According to r2SCAN meta-GGA, AlPdRhTi (#119) has an unscreened Drude plasma frequency ħω_p of 2.42 eV, an unscreened plasma energy (minimum over polarisation directions) of 1.90 eV, a lowest plasmon frequency of 13.06 eV, a solar-weighted absorptance of an optically thick sample of 47 %, a light transmittance τv of a 10 nm layer of 21 % and a spectral width of the hyperbolic regime of 0.00 eV.
At the r2SCAN meta-GGA level, InAg6O8Cl (#225) shows a real part of the dielectric function at 633 nm of 7.4 and an imaginary part of the relative permittivity at 633 nm of 2.1.
According to r2SCAN+rVV10, C7H13ClN2O (#2) has a 2p orbital population per N atom (occupied states) of 3.1, an occupied N 2p band center relative to the valence band maximum of -5.47 eV, a 3p orbital population per Cl atom (occupied states) of 5.7 and an occupied Cl 3p band center relative to the valence band maximum of -1.39 eV.
According to r2SCAN+rVV10 shifted to the HSE06 gap, SnCuLaSe3 (#11) has a n(0) of 3.09, an electronic contribution to the dielectric constant of 9.53, a refractive index at 589 nm of 3.67, a double refraction at long wavelengths of 0.083, a birefringence value (Δn) at λ = 589 nm of 0.138 and a lowest photon energy with direct absorption coefficient α_dir ≥ 1 μm⁻¹ of 1.95 eV.
At the r2SCAN shifted to the HSE06 gap level, Cu2CaF8 (#97) shows an ordinary-ray index of refraction at a wavelength of 589 nm of 1.62 and a c-axis refractive index at 589 nm of 1.77.
According to r2SCAN meta-GGA, Li3PrSb2 (P-3m1) has a Fermi-level DOS including spin-orbit effects of 0.03 per eV per atom.
At the r2SCAN+rVV10 level, BaB2Br8 (#15) shows a closest B–Br contact distance of 1.96 Å and a closest Ba–Br contact distance of 3.25 Å.
According to r2SCAN meta-GGA, Ru2YLaSi4 (#6) (remark: metallic, and in good metals electrons carry most of the heat) has a Pugh's ratio B/G of 2.05, a longitudinal sound velocity vL of 5.97 km/s, a transverse speed of sound of 3.24 km/s, a Debye velocity of 3.62 km/s, a Debye characteristic temperature of 408 K and a minimum lattice thermal conductivity of 0.99 W m-1 K-1.
At the r2SCAN + SOC level, NbF5 (#62) shows a valence-band spin splitting of 0.00 meV, a valence-band spin-splitting coefficient α of 0.00 eV Å, a spin splitting ΔCB of 0.00 meV and a conduction-band spin-splitting constant α of 0.00 eV Å.
At the r2SCAN meta-GGA level, Sc4Mg3Sn (R-3m) shows a D(EF) of 0.68 per eV per atom.
According to r2SCAN meta-GGA, Ca4Sn2F (I4/mmm) has a mean atomic volume of 27.5 Å³/atom.
According to r2SCAN+U, Mn12O7F17 (#1) has a net spin moment of 1.47 μB per atom.